Hf₃N₅V₂ (#71) / DFT (PBEsol) / formation energy -1.6 eV/atom
HfZrVN3 (Imm2) / MACE-MPA-0 (machine-learned potential) / formation energy -1.4 eV/atom
tin(II) selenide, freestanding sheet / DFT (PBEsol) / formation energy -0.4 eV/atom
AuBiNb2O6 (Pmm2) / DFT (PBE) (remark: doubtful: it includes the strain energy of another functional's geometry) / formation energy -1.8 eV/atom
H₃KSr (#221) / PET-OMat-S (machine-learned potential) / formation energy 0.1 eV/atom
CoFe (#166) / PET-OMat-S (machine-learned potential) / formation energy 0.1 eV/atom
Cl₂InP₂V (#8) / PBE+D3(BJ) / formation energy -0.4 eV/atom
Ga₂Mn₁₅Pr₂ (#166) / DFT (PBE) / formation energy 0.1 eV/atom